ScNiAs [F-43m], -0.5% biaxial strain parallel to (001) by HLE17 -> calculated band-gap energy 0.3 eV